Simulation summary

| formula | symmetry | case | method | remark | computed band gap [eV] | experiment |
|---|---|---|---|---|---|---|
| KAlTe2 | I4/mcm | - | hybrid DFT (HSE06) | - | 2.44 | - |
| KNiF5 | P21/c | - | hybrid DFT (HSE06) | - | 3.40 | - |
| Cs2Cd7SnSe10 | C2/c | - | hybrid DFT (HSE06) | - | 1.82 | - |
| ScSbSe3 | Pnma | - | r2SCAN+rVV10 | - | 1.27 | - |
| ZnTe2 | Pa-3 | - | hybrid DFT (HSE06) | - | 0.93 | - |
| MgCdSb4 | C2 | - | hybrid DFT (HSE06) | - | 1.00 | - |
| CdIn4P4S | R3m | - | DD-r2SCANH with spin-orbit coupling | - | 1.38 | - |
| monoclinic dirubidium molybdate | - | - | hybrid DFT (HSE06) | - | 5.97 | - |
| CdIn2SiAs4 | I-42m | - | r2SCAN+rVV10 | - | 0.66 | - |
| YNbN2 | I4_1/amd | - | hybrid DFT (HSE06) | - | 0.00 | - |
| TlYO3 | Ibca | - | G0W0 with spin-orbit coupling | - | 2.20 | - |
| Be2B2O5 | Cc | - | TASK | - | 8.68 | - |
| ordered Mg0.5Zn0.5In | P4/mmm | - | r2SCAN+rVV10 | - | 0.00 | - |
| Na2PdH4 | P4/mmm | - | DFT (r2SCAN) | - | 0.57 | - |
| KSrTiTaO6 | F-43m | - | DD-RSH-CAM with spin-orbit coupling | - | 4.30 | - |
| Ga2OF4 | P-1 | - | hybrid DFT (HSE06) | - | 5.26 | - |
| AgCuHgGeTe4 | I-4 | - | r2SCAN+rVV10 | - | 0.00 | - |
| CuCdGe3As5 | Cc | - | hybrid DFT (HSE06) | - | 0.23 | - |
| MoO3 (molybdic anhydride) | P31c | start: r²SCAN | GW (G0W0 from r2SCAN) | - | 4.15 | MoO3 (Pnma): band gap 2.9 eV (crystalline) |
| Cu2InAlSeS3 | P1 | - | DD-RSH-CAM with spin-orbit coupling | - | 2.49 | - |
| Tb2Co2GeC | Immm | - | DFT (r2SCAN) | 4f levels left out | 0.00 | - |
| Mg2CrTa2O8 | P-1 | - | r2SCAN+U | - | 1.51 | - |
| LiIn4P3Te2 | I-4m2 | - | r2SCAN+rVV10 | - | 1.10 | - |
| Ge4Se | Immm | - | hybrid DFT (HSE06) | - | 0.37 | - |
| SiS2 (silicon(IV) sulfide) | I4_1/a | - | hybrid DFT (HSE06) | - | 4.33 | - |
| SiP2 (silicon diphosphide) | Pnnm | - | DFT (r2SCAN) | - | 0.00 | SiP2 (phase not stated): band gap 2.0 eV |
| Pt2SnO6 | C2/m | - | hybrid DFT (HSE06) | - | 2.39 | - |
| CaMgSi2As4 | I-4 | - | DD-RSH-CAM with spin-orbit coupling | - | 1.38 | - |
| Hf3O2S4 | C2/m | - | TASK | - | 2.60 | - |
| zinc-blende Ge0.5Si0.5 | - | - | hybrid DFT (HSE06) | - | 1.08 | Ge0.5Si0.5 (alloy, amorphous): optical gap 1.45 eV (film, hydrogenated a-Si,Ge:H, about 50 at.% Ge, glow discharge, Tauc plot) |
| half-Heusler HfCoBi | F-43m | - | DFT (r2SCAN) | - | 1.13 | - |
| AgPtRhO4 | P2/m | - | DFT (r2SCAN) | - | 0.96 | - |